First-principles data

Q: What does r2SCAN give for titanium nitride (Ti₃N₂) (space group C2/m, no. 12)?
A: The formation energy is -1.66 eV per atom.

Q: What does r2SCAN+rVV10 give for Br₂Er₂N (space group P-3m1, no. 164)?
A: The formation energy is -2.02 eV per atom.